SrPtAuSn2 in P4/nmm, (100) surface, 7.0 Å film | r²SCAN (remark: doubtful: the cell's symmetry or starting geometry may have kept it from a lower structure) | work function 3.9 eV